[PBEsol] VBiPbO5 (#2), under uniaxial strain of -1.5% in the [001] direction (remark: without LO-TO splitting): highest Γ-point phonon frequency = 849 1/cm
[PBEsol] AgPdNb4 (#65) (remark: without LO-TO splitting): highest Γ-point phonon frequency = 249 1/cm
[PET-MAD-S 1.6 (machine-learned potential)] Ga4InP4Sb (#160) (remark: without LO-TO splitting): highest Γ-point phonon frequency = 381 1/cm
[r2SCAN] gamma-MoC (P-6m2), +3% biaxial strain in the (10-10) plane, other dimensions held (remark: without LO-TO splitting): highest Γ-point phonon frequency = 547 1/cm
[SevenNet-l3i5 (machine-learned potential)] ZnPb2Se3 (P-3m1) (remark: without LO-TO splitting): highest Γ-point phonon frequency = 152 1/cm
[GFN1-xTB (tight binding)] ZnBe3SeTe3 (#6) (remark: without LO-TO splitting): highest Γ-point phonon frequency = 659 1/cm
[MACE-MPA-0 (machine-learned potential)] Zn4Ni3Hf (#139), cell parameters taken from HfTi3Zn4 (remark: without LO-TO splitting): highest Γ-point phonon frequency = 186 1/cm
[r2SCAN] NiTe2 (Pa-3) (remark: without LO-TO splitting): highest Γ-point phonon frequency = 177 1/cm
[r2SCAN] AlGa4N4P (#160) (remark: without LO-TO splitting): highest Γ-point phonon frequency = 674 1/cm
[PBEsol] BiInO4 (#13) (remark: without LO-TO splitting): highest Γ-point phonon frequency = 638 1/cm
[r2SCAN] Ta2O5 (tantala) (#65), +1.6% (010) biaxial strain (remark: without LO-TO splitting): highest Γ-point phonon frequency = 855 1/cm
[r2SCAN] Sc2CuAgSe4 (Cm), at 1.5 GPa (remark: without LO-TO splitting): highest Γ-point phonon frequency = 283 1/cm
[PET-MAD-S 1.6 (machine-learned potential)] TaNb2Si2 (P4/mbm) (remark: without LO-TO splitting): highest Γ-point phonon frequency = 421 1/cm
[PET-OMat-S (machine-learned potential)] KAuTe2 (P4/mbm), on the lattice of KAuSe2 (remark: without LO-TO splitting): highest Γ-point phonon frequency = 184 1/cm
[HSE06] Co (cobalt) (#166) (remark: doubtful: the run may have ended in a false, metastable or unconverged electronic or spin state; without LO-TO splitting): highest Γ-point phonon frequency = 259 1/cm
[HSE06+D3] HfTi2S6 (R-3) (remark: without LO-TO splitting): highest Γ-point phonon frequency = 380 1/cm
[PET-OMat-S (machine-learned potential)] YCsSe2 (#160) (remark: without LO-TO splitting): highest Γ-point phonon frequency = 196 1/cm
[r2SCAN+D3(BJ)] Sn2HfO6 (#148), under an applied pressure of 2 GPa (remark: without LO-TO splitting): highest Γ-point phonon frequency = 629 1/cm
[MACE-MPA-0 (machine-learned potential)] AlGa3N2Sb2 (P3m1) (remark: without LO-TO splitting): highest Γ-point phonon frequency = 499 1/cm
[PET-OMat-S (machine-learned potential)] In3B4P6As (#160) (remark: without LO-TO splitting): highest Γ-point phonon frequency = 755 1/cm
[PBEsol] TeO3 (tellurium trioxide) (#167), -1.5% (11-20) biaxial strain (remark: without LO-TO splitting): highest Γ-point phonon frequency = 804 1/cm
[PBEsol] AlSc2N3 (#139), under uniaxial strain of +0.75% in the [001] direction (remark: without LO-TO splitting): highest Γ-point phonon frequency = 698 1/cm
[SevenNet-0 (machine-learned potential)] In3Al2P4Sb (Imm2), +1.6% uniaxial strain along [100], other dimensions held (remark: without LO-TO splitting): highest Γ-point phonon frequency = 367 1/cm
[PBEsol] ScRuCo2C (P4/mmm), +1% biaxial strain in the (001) plane (remark: without LO-TO splitting): highest Γ-point phonon frequency = 601 1/cm